First-principles data

1. intermetallic IrCu8 (I4/mmm): PET-OMat-S (machine-learned potential) ΔH_f 0.04 eV atom⁻¹